DFT results

amorphous SiO₂ with a surface Si-CH₃ density of 4.1 nm⁻², etch step (*O)2Si(CH3)2 + H2O(g) → (*O)Si(CH3)2(OH) + *OH (H2O breaking the Si-O back bond), Si center, neighbors before reaction O (1.64 Å), O (1.65 Å), C (1.84 Å) and C (1.85 Å), scission of the 1.64 Å bond, 1.45 nm² cell by HSE06-D3(BJ)//r²SCAN+rVV10 with a CCSD(T) cluster correction (remark: not checked against measurements; one patch of a glass that a learned potential made; one site of one small amorphous model) -> ΔE_ads prior to reaction (< 0 when bound) -0.38 eV
beta-Si₃N₄ (0001) surface, 6.0 NH₂/nm² + 6.0 NH/nm², reaction N-Hf(NMe2)3* + N2H4 → N-Hf(NMe2)2(NHNH2)* + HNMe2 (co-reactant's ligand exchange; following N-H* + Hf(NMe2)4 → N-Hf(NMe2)3* + HNMe2; the grafted Hf is bonded to one NH and one NH2 of the surface), 1.50 nm² simulation cell by r²SCAN+rVV10 (remark: not checked against measurements) -> adsorption energy of the reactant before it reacts (negative values mean binding) -0.94 eV, E(separated products) − E(separated reactants) -0.18 eV, E(separated products, best site found) − E(separated reactants) -0.40 eV, energy change from separated reactants to products still adsorbed on the surface -0.67 eV, desorption energy of the gas-phase product 0.49 eV
InF₃ (01-12) surface, ligand transfer F* + AlCl(CH3)2 → CH3* + AlFCl(CH3), which hands CH3 to a top In atom (originally bonded to 6 F), in-plane supercell area: 1.17 nm2 by HSE06-D3(BJ)//r²SCAN+rVV10 (remark: not checked against measurements) -> ΔE_ads before reaction (negative if bound) -2.17 eV, energy of reaction between the separated reactants and the separated products -0.41 eV, reaction energy with products still adsorbed, relative to the separated reactants -2.01 eV, desorption energy of the volatile product 1.60 eV
a-InGaZnO₄ with 6.9 OH/nm², reaction O-InCl2* + H2O → O-InCl(OH)* + HCl (co-reactant's ligand exchange; following O-H* + InCl3 → O-InCl2* + HCl; the grafted In is bonded to three O of the surface), 1.16 nm² simulation cell by rev-vdW-DF2//r²SCAN+rVV10 (remark: not checked against measurements; one patch of a glass that a learned potential made) -> adsorption energy of the reactant before it reacts (negative values mean binding) -0.97 eV, E(separated products) − E(separated reactants) 0.51 eV
Si₀.₅Ge₀.₅(100)-(2×1) slab with every dimer atom bonded to a single H, etch step (*Ge)2SiF2 + HF(g) → (*Ge)SiF3 + *GeH (HF breaking the Si-Ge back bond; once the site has reacted with 1 HF), Si site, starting bonds (Å): F 1.60, F 1.60, Ge 2.37, Ge 2.37, cell 1.22 nm² by RPBE//r²SCAN+rVV10 (remark: not checked against measurements; one random arrangement of the alloy) -> ΔE_ads before reaction (negative if bound) 0.03 eV, E(product) − E(separated reactants) -0.64 eV
H-covered 4H-SiC(000-1) with bilayer steps, apart from the reacting sites, reaction AlCl3(g) → AlCl2* + Cl* (dissociative adsorption) at two neighbouring atoms of a step's edge (bare Si and bare Si), 2.62 nm² simulation cell by RPBE//r²SCAN+rVV10 (remark: not checked against measurements; a structure isn't fully relaxed; its electronic state is in doubt) -> adsorption energy of the reactant before it reacts (negative values mean binding) -2.21 eV
hydroxylated (001) surface of monoclinic HfO₂, bearing 7.6 bridging OH groups per square nanometre, reaction O-Hf(NEtMe)3* + H2O → O-Hf(NEtMe)2(OH)* + HNEtMe (co-reactant's ligand exchange; following O-H* + Hf(NEtMe)4 → O-Hf(NEtMe)3* + HNEtMe; the grafted Hf is bonded to two O and one OH of the surface), 1.06 nm² simulation cell by r²SCAN+rVV10 (remark: not checked against measurements) -> adsorption energy of the reactant before it reacts (negative values mean binding) -1.00 eV, E(separated products) − E(separated reactants) -0.46 eV, E(separated products, best site found) − E(separated reactants) -1.21 eV, energy change from separated reactants to products still adsorbed on the surface -1.16 eV, desorption energy of the gas-phase product 0.70 eV
dimer-reconstructed Si(100)-(2×1) surface with each dimer atom capped by one Cl, etch step Cl(g) → Cl (on the site's own Si), with the surface's Ge-Si (the named bond) parted (the first reaction of Cl• near the Si-Ge back bond of (*Ge)(*Si)SiCl2; once the site has reacted with 1 Cl2; Ge in place of one of the site's Si neighbours), in-plane supercell area: 1.18 nm2 by rev-vdW-DF2//r²SCAN+rVV10 (remark: not checked against measurements; includes the strain of a crowded layer; without the halogen atom's spin-orbit coupling) -> ΔE_ads before reaction (negative if bound) -0.56 eV
Cl-covered Ge(111), reaction SiH4(g) + Cl* → SiH3* + HCl(g) (exchange with a surface group; the two bonds swap partners) at a surface Ge atom, 1.25 nm² cell by HSE06-D3(BJ)//r²SCAN+rVV10 (remark: not checked against measurements) -> adsorption energy of the reactant before it reacts (negative values mean binding) -0.18 eV, E(separated products) − E(separated reactants) 0.01 eV, energy change from separated reactants to products still adsorbed on the surface -0.18 eV, desorption energy of the gas-phase product 0.19 eV
otherwise H-covered Si(001)-2×1, with one P atom just under the site, reaction Si2H6(g) → SiH3* + SiH3* (dissociative adsorption) at the two atoms of one dimer (bare Si and bare Si), 2.36 nm² cell by HSE06-D3(BJ)//r²SCAN+rVV10 (remark: not checked against measurements) -> adsorption energy of the reactant before it reacts (negative values mean binding) -0.64 eV
clean AlN (10-10), reaction In(CH3)3(g) → In(CH3)2* + CH3* (dissociative adsorption; In(CH3)2 goes to the N atom and CH3 to the Al atom) at two top atoms that surface each other across a trough (bare Al and bare N), 1.23 nm² simulation cell by r²SCAN+rVV10 (remark: not checked against measurements) -> adsorption energy of the reactant before it reacts (negative values mean binding) -2.35 eV, energy of the product relative to the separated reactants -2.55 eV
clean GaAs(001)-β2(2×4), reaction AsH3(g) → AsH2* + H* (dissociative adsorption; AsH2 goes to the Ga atom and H to the As atom) at a threefold atom at the trench's edge and the dimer atom that it bears (bare Ga and bare As), 2.55 nm² cell by RPBE//r²SCAN+rVV10 (remark: not checked against measurements) -> adsorption energy of the reactant before it reacts (negative values mean binding) -0.04 eV, energy of the product relative to the separated reactants -0.29 eV
bare Ru(0001), reaction W(CO)6 → W(CO)5* + CO* (dissociative adsorption), 1.01 nm² cell by rev-vdW-DF2//r²SCAN+rVV10 (remark: not checked against measurements) -> adsorption energy of the reactant before it reacts (negative values mean binding) -3.26 eV, energy of the product relative to the separated reactants -3.66 eV, reaction energy ΔE, separated reactants → product, at the most favorable site found -3.82 eV
fluorinated wurtzite ZnO (10-10) surface with an F coverage of 11.9 nm⁻², ligand transfer F* + AlCl(CH3)2 → Cl* + AlF(CH3)2, which hands Cl to a top Zn atom (originally bonded to 4 F and 1 O; already with 1 Cl in place of as many F), in-plane supercell area: 1.34 nm2 by rev-vdW-DF2//r²SCAN+rVV10 (remark: not checked against measurements; the surface is metastable, as it has a lower form) -> ΔE_ads before reaction (negative if bound) -1.66 eV, energy of reaction between the separated reactants and the separated products -0.67 eV, reaction energy with products still adsorbed, relative to the separated reactants -2.03 eV, desorption energy of the volatile product 1.36 eV
clean Si(001)-(2×1) with a single substitutional Sb in the top layer, at the nearest equivalent site not directly bonded to the reaction site, reaction PH3(g) → PH2* + H* (dissociative adsorption) at the two atoms of one dimer (bare Si and bare Si), 2.36 nm² simulation cell by rev-vdW-DF2//r²SCAN+rVV10 (remark: not checked against measurements; the adsorbed state is at another site) -> adsorption energy of the reactant before it reacts (negative values mean binding) -1.14 eV
clean α-Al₂O₃(0001) surface, ligand transfer O* + BBr3 → O-BBr2* + Br*, which hands Br to a top Al atom (originally bonded to 3 O), in-plane supercell area: 1.37 nm2 by r²SCAN+rVV10 (remark: not checked against measurements) -> ΔE_ads before reaction (negative if bound) -2.45 eV, E(product) − E(separated reactants) -3.32 eV
H-covered 2×2 In₀.₅Ga₀.₅P(001) surface, reaction Ga(CH3)3(g) + H* → Ga(CH3)2* + CH4(g) (exchange with a surface group; the molecule's C atom bonds to the surface group's H atom, and the rest of the molecule stays on the surface) at a surface P atom, 1 H atom per dimer, A_cell = 1.28 nm² by ωB97M-V//r²SCAN+rVV10 (remark: not checked against measurements; one random arrangement of the alloy) -> adsorption energy of the reactant before it reacts (negative values mean binding) -1.00 eV, E(separated products) − E(separated reactants) -1.01 eV, energy change from separated reactants to products still adsorbed on the surface -1.25 eV, desorption energy of the gas-phase product 0.25 eV
bare (110) facet of In₀.₅Ga₀.₅As, etch step HBr(g) → Br (on 1 Ga) + H (on 1 As) (HBr splitting its H-Br bond, starting over Ga and As), in-plane supercell area: 1.46 nm2 by rev-vdW-DF2//r²SCAN+rVV10 (remark: not checked against measurements; the alloy is an ordered stand-in) -> ΔE_ads before reaction (negative if bound) -0.31 eV, E(product) − E(separated reactants) -1.12 eV, reaction energy of the same dissociation from separated reactants to the lowest-energy product found (bonding may differ from the equation) -1.27 eV
bare (110) facet of InAs, etch step HBr(g) → Br (on 1 In) + H (on 1 As) (HBr splitting its H-Br bond, starting over In and As), in-plane supercell area: 1.57 nm2 by RPBE//r²SCAN+rVV10 (remark: not checked against measurements) -> ΔE_ads before reaction (negative if bound) 0.04 eV, E(product) − E(separated reactants) -0.85 eV
bare Ir(111) facet, reaction MoF6 → MoF5* + F* (dissociative adsorption), 1.02 nm² simulation cell by r²SCAN+rVV10 (remark: not checked against measurements) -> adsorption energy of the reactant before it reacts (negative values mean binding) -1.14 eV, reaction energy ΔE, separated reactants → product, at the most favorable site found -0.90 eV
fluorinated β-Ga2O3(010), with 11.6 F per nm², ligand transfer F* + AlCl3 → Cl* + AlFCl2, which hands Cl to a top Ga atom (originally bonded to 3 F and 2 O), 1.37 nm² cell by RPBE//r²SCAN+rVV10 (remark: not checked against measurements; the surface is metastable, as it has a lower form) -> ΔE_ads before reaction (negative if bound) -1.06 eV, energy of reaction between the separated reactants and the separated products -0.43 eV, reaction energy with products still adsorbed, relative to the separated reactants -0.69 eV, desorption energy of the volatile product 0.26 eV